DFT results

## Ni2PtF8, (001) film, about 8 Å thick (on the ordered crystal's own axes), with Br for the outermost F
hybrid DFT (HSE06) results
ionization energy: 7.13 eV

## AcHO2 [P21/m], (100) surface, 17.3 Å film
TASK results
ionization energy: 4.31 eV

## BiGaSe3 [P21/m], (010) surface, 11.7 Å film
DFT (PBEsol) results
remark: doubtful: the cells may differ in a second way, such as a distortion that only some of them made, so their differences needn't come from the stated change
ionization energy: 5.42 eV

## CuLaS2 [Pnma], (100) surface, slab thickness = 7.2 Å
DFT (r2SCAN) results
ionization energy: 4.99 eV

## CsClF [I4/mmm], (110) surface, 12.0 Å film
DFT (LDA) results
ionization energy: 6.21 eV

## Pb3MgS2Se2 [R-3m], (10-10) surface, slab thickness = 5.9 Å
DFT (LDA) results
ionization energy: 5.07 eV

## AgBa2LiP2 [P-6m2], (11-20) surface, slab thickness = 8.9 Å
hybrid DFT (HSE06) results
ionization energy: 3.36 eV

## Tl3Fr2I5 [C2/m], (010) surface, slab thickness = 10.1 Å
HSEsol results
ionization energy: 5.37 eV

## ZrIn2F6 [C2/m], (010) surface, slab thickness = 11.6 Å
hybrid DFT (HSE06) results
ionization energy: 6.96 eV

## LuKO2 [R-3m], (11-20) surface, slab thickness = 10.1 Å
GAM results
ionization energy: 3.64 eV

## As2Se3, 2D form
mBEEF results
ionization energy: 5.76 eV

## PuOBr [P4/nmm], (100) surface, slab thickness = 10.1 Å
hybrid DFT (HSE06) results
ionization energy: 4.41 eV

## CdPb2Se2Te [Immm], (010) surface, slab thickness = 9.1 Å
DFT (r2SCAN) results
ionization energy: 4.50 eV

## Pb4SSeTe2 [C2/m], (010) surface, 4.4 Å film
DFT (PBEsol) results
ionization energy: 4.76 eV

## ordered In0.5Ga0.5Sb [Pmc2_1], (010) surface, slab thickness = 7.7 Å
hybrid DFT (HSE06) results
ionization energy: 4.84 eV

## Pt3SeS5, 2D form
DFT (PBEsol) results
remark: doubtful
ionization energy: 6.05 eV